Calculated properties

According to DFT-PBE, ordered Si0.5Sn0.5 (C2/c) ((001) plane strained biaxially by +1%, remaining dimensions unchanged) has a total energy per atom referenced to zero strain of 2.189 meV atom⁻¹ and a mean in-plane stress (negative in compression) of 1.258 GPa.
At the MACE-MPA-0 (machine-learned potential) level, an atomically thin sheet of O2 Pb1 Sn1 (uniaxial Δa/a0 = -1.5%, with a the shortest lattice vector) shows a total energy per atom referenced to zero strain of 0.029 meV atom⁻¹ and a uniaxial stress (tension positive) of -0.019 N/m.
At the DFT-PBEsol level, ordered Si0.25Ge0.75 (P-4m2) ((001) plane strained biaxially by -3%, remaining dimensions unchanged) shows a total energy per atom referenced to zero strain of 23.50 meV atom⁻¹ and a mean in-plane stress (negative in compression) of -6.105 GPa.
According to MACE-MPA-0 (machine-learned potential), Ag1 In2 Ni1 Pd1 (P3m1) ((0001) plane strained biaxially by +1.5%, remaining dimensions unchanged) has a total energy per atom referenced to zero strain of 5.138 meV atom⁻¹ and a mean in-plane stress (negative in compression) of 2.804 GPa.
According to RPBE, ordered CdS0.5Se0.5 (P-4m2) ((001)-plane biaxial strain: +3%) has a total energy per atom referenced to zero strain of 6.576 meV atom⁻¹ and a mean in-plane stress (negative in compression) of 1.246 GPa.
At the MACE-MPA-0 (machine-learned potential) level, Fe1 Ni1 Pt1 (P3m1) ((0001)-plane biaxial strain: -1.5%) shows a total energy per atom referenced to zero strain of 7.299 meV atom⁻¹ and a mean in-plane stress (negative in compression) of -6.143 GPa.
According to PET-OMat-S (machine-learned potential), Cr1 N1 W1 (P4/nmm) (uniaxial strain ε = -1% along [110]) has a total energy per atom referenced to zero strain of 2.200 meV atom⁻¹ and a stress along the uniaxial loading direction (positive for tension) of -6.712 GPa.
According to LAK, w-boron nitride ((10-10)-plane biaxial strain: +2%) has a total energy per atom referenced to zero strain of 14.39 meV atom⁻¹ and a mean in-plane stress (negative in compression) of 19.33 GPa.
At the SevenNet-l3i5 (machine-learned potential) level, FeCoNi2B4 (Pm) (-3.6% uniaxial strain along [100]) shows a total energy per atom referenced to zero strain of 8.060 meV atom⁻¹ and a stress along the uniaxial loading direction (positive for tension) of -9.002 GPa.
According to DFT-PBEsol, Ga1 O3 Sc1 (P63/mmc) (uniaxial strain ε = -1% along [0001]) has a total energy per atom referenced to zero strain of 0.692 meV atom⁻¹ and a stress along the uniaxial loading direction (positive for tension) of -1.857 GPa.
According to PET-OMat-S (machine-learned potential), Cd2 Ce1 In3 Rh1 (P-4m2) ((100)-plane biaxial strain: +1%) has a total energy per atom referenced to zero strain of 1.835 meV atom⁻¹ and a mean in-plane stress (negative in compression) of 1.156 GPa.
According to MACE-MPA-0 (machine-learned potential), Ge1 Si1 W1 (P3212) (uniaxial strain ε = -0.75% along [0001]) has a total energy per atom referenced to zero strain of 0.721 meV atom⁻¹ and a stress along the uniaxial loading direction (positive for tension) of -2.172 GPa.
At the DFT-r2SCAN level, ordered Sc0.8In0.2N (C2/m) ((001)-plane biaxial strain: +2%) (remark: doubtful) shows a total energy per atom referenced to zero strain of 11.43 meV atom⁻¹.
At the DFT (LDA) level, strontiofluorite (strontium fluoride) ((001)-plane biaxial strain: -0.75%) shows a total energy per atom referenced to zero strain of 0.802 meV atom⁻¹ and a mean in-plane stress (negative in compression) of -1.142 GPa.
At the DFT-PBEsol level, Li6CdIn5 (P3m1) (-0.8% biaxial strain in the (0001) plane) shows a total energy per atom referenced to zero strain of 1.163 meV atom⁻¹ and a mean in-plane stress (negative in compression) of -0.948 GPa.
According to PET-MAD-S 1.6 (machine-learned potential), ordered Cd0.5Zn0.5WO4 (P2) (uniaxial [100] strain of +2.4%, laterally clamped) has a total energy per atom referenced to zero strain of 4.186 meV atom⁻¹ and a stress along the uniaxial loading direction (positive for tension) of 4.700 GPa.